Computed values

Electron transport in trigonal Al2CaGe2 (P-3m1, #164) was studied in r²SCAN + SOC (remark: The undoped crystal's own electrons and holes change the coefficient by 10 μV/K or more up to 10²⁰ per cm³ at 300 K, up to 10²⁰ at 600 K and up to 10²⁰ at 900 K, and the second set's often at heavier doping and lower temperature too. Those values hang on the overlap, and on giving electrons and holes the same relaxation time. r2SCAN can close a real gap. HSE06 gives these bands no gap), where its Seebeck coefficient S at T = 600 K and doping concentration 1e+18 cm⁻³ equals -65 μV K⁻¹, its Seebeck coefficient S at T = 600 K and doping concentration 1e+19 cm⁻³ equals -67 μV K⁻¹, its Seebeck coefficient S at T = 600 K and doping concentration 1e+20 cm⁻³ equals -84 μV K⁻¹ and its Seebeck coefficient S at T = 600 K and doping concentration 1e+21 cm⁻³ equals -57 μV K⁻¹.

Holes in the valence band of orthorhombic HgINO3 (Pnma, #62) was studied in r²SCAN + SOC (remark: The holes are so heavy that they may hop rather than move in bands, which the calculation assumes), where its Seebeck coefficient S at T = 600 K and doping concentration 1e+18 cm⁻³ equals 800 μV K⁻¹, its Seebeck coefficient S at T = 600 K and doping concentration 1e+19 cm⁻³ equals 601 μV K⁻¹, its Seebeck coefficient S at T = 600 K and doping concentration 1e+20 cm⁻³ equals 403 μV K⁻¹ and its Seebeck coefficient S at T = 600 K and doping concentration 1e+21 cm⁻³ equals 206 μV K⁻¹.

Within r²SCAN + SOC, electron transport in cubic F6InLa (Fm-3m, #225) is found to have a Seebeck coefficient S at T = 600 K and doping concentration 1e+18 cm⁻³ of -553 μV K⁻¹, a Seebeck coefficient S at T = 600 K and doping concentration 1e+19 cm⁻³ of -356 μV K⁻¹, a Seebeck coefficient S at T = 600 K and doping concentration 1e+20 cm⁻³ of -171 μV K⁻¹ and a Seebeck coefficient S at T = 600 K and doping concentration 1e+21 cm⁻³ of -37 μV K⁻¹.

Within HSE06 + SOC, holes in the valence band of tetragonal BeH4O4P2 (P4_12_12, #92) is found to have a Seebeck coefficient S at T = 600 K and doping concentration 1e+18 cm⁻³ of 748 μV K⁻¹, a Seebeck coefficient S at T = 600 K and doping concentration 1e+19 cm⁻³ of 550 μV K⁻¹, a Seebeck coefficient S at T = 600 K and doping concentration 1e+20 cm⁻³ of 352 μV K⁻¹ and a Seebeck coefficient S at T = 600 K and doping concentration 1e+21 cm⁻³ of 160 μV K⁻¹.

Holes in the valence band of trigonal FIrS (P3m1, #156) was studied in r²SCAN + SOC (remark: The undoped crystal's own electrons and holes change the coefficient by 10 μV/K or more up to 10¹⁸ per cm³ at 900 K, and the second set's often at heavier doping and lower temperature too. Those values hang on the gap, and on giving electrons and holes the same relaxation time. r2SCAN usually makes a gap too narrow. HSE06 gives these bands a gap of 1.90 eV), where its Seebeck coefficient S at T = 600 K and doping concentration 1e+18 cm⁻³ equals 629 μV K⁻¹, its Seebeck coefficient S at T = 600 K and doping concentration 1e+19 cm⁻³ equals 431 μV K⁻¹, its Seebeck coefficient S at T = 600 K and doping concentration 1e+20 cm⁻³ equals 239 μV K⁻¹ and its Seebeck coefficient S at T = 600 K and doping concentration 1e+21 cm⁻³ equals 95 μV K⁻¹.

Electron transport in tetragonal ordered BeTe0.75Se0.25 (P-4m2, #115) was studied in HSE06 + SOC, where its Seebeck coefficient S at T = 600 K and doping concentration 1e+18 cm⁻³ equals -530 μV K⁻¹, its Seebeck coefficient S at T = 600 K and doping concentration 1e+19 cm⁻³ equals -336 μV K⁻¹, its Seebeck coefficient S at T = 600 K and doping concentration 1e+20 cm⁻³ equals -169 μV K⁻¹ and its Seebeck coefficient S at T = 600 K and doping concentration 1e+21 cm⁻³ equals -59 μV K⁻¹.

Holes in the valence band of triclinic BO8P2RbZn (P-1, #2) was studied in HSE06 + SOC (remark: The holes are so heavy that they may hop rather than move in bands, which the calculation assumes), where its Seebeck coefficient S at T = 600 K and doping concentration 1e+18 cm⁻³ equals 852 μV K⁻¹, its Seebeck coefficient S at T = 600 K and doping concentration 1e+19 cm⁻³ equals 654 μV K⁻¹, its Seebeck coefficient S at T = 600 K and doping concentration 1e+20 cm⁻³ equals 456 μV K⁻¹ and its Seebeck coefficient S at T = 600 K and doping concentration 1e+21 cm⁻³ equals 259 μV K⁻¹.

Holes in the valence band of orthorhombic BiMgPSr2 (Cmc2_1, #36) was studied in r²SCAN + SOC (remark: The undoped crystal's own electrons and holes change the coefficient by 10 μV/K or more up to 10¹⁸ per cm³ at 900 K, and the second set's often at heavier doping and lower temperature too. Those values hang on the gap, and on giving electrons and holes the same relaxation time. r2SCAN usually makes a gap too narrow. HSE06 gives these bands a gap of 0.95 eV), where its Seebeck coefficient S at T = 600 K and doping concentration 1e+18 cm⁻³ equals 458 μV K⁻¹, its Seebeck coefficient S at T = 600 K and doping concentration 1e+19 cm⁻³ equals 269 μV K⁻¹, its Seebeck coefficient S at T = 600 K and doping concentration 1e+20 cm⁻³ equals 129 μV K⁻¹ and its Seebeck coefficient S at T = 600 K and doping concentration 1e+21 cm⁻³ equals 52 μV K⁻¹.